formula  system  functional  remark  result
La/Ce co-doped HfO2 (6.25/3.12 cat.%, antipolar o-phase, Pbca) with 1.56% of its O sites vacant for charge balance  zero external stress, random alloy modelled by one Hf29La2CeO63 SQS  r²SCAN  not checked against measurements  calculated band-gap energy (counting any defect levels) 2.37 eV
the reaction AlH2(iPr-amd)* → AlH2* + iPr-amd* on Cu(111)  iPr-amd: N,N'-diisopropylacetamidinate  r2SCAN+rVV10//rev-vdW-DF2  the same calculation in rev-vdW-DF2 missed its lab check; only an estimate, as no saddle converged  forward barrier Ea,fwd, referenced to the adsorbed reactant 1.82 eV; apparent activation energy relative to the gas-phase reactant -0.46 eV
amorphous In-Zn oxide (In:Zn = 1:2)  O atom (bonded to 1 In and 3 Zn at 1.93 to 2.14 Å), defect-free, quenched sample 2  LAK on r2SCAN geometries  such values missed their lab check; a learned potential made the glass  electric quadrupole coupling constant C_Q of the O-17 nucleus 2.87 MHz
Al occupying Mo sites at a symmetric tilt boundary in C11b MoSi2 (boundary plane (112), tilt axis [1-10])  with 1.22 solute atoms per square nanometre  r²SCAN  not checked against measurements  lowest segregation energy relative to the same kind of site in bulk MoSi2 (negative if bound) -1.52 eV